## PbSe, thin (110)-oriented layer, approximately 13 Å thick, with Cd on the outermost Pb sites
rev-vdW-DF2 results
conduction band minimum below the vacuum level: 5.10 eV

## Pd2SiGe (Pmc21), C_Si center, 1 in every 8 substituted
r2SCAN results
electronic density of states near the Fermi level (within about 0.4 eV): 0.270 states/eV per atom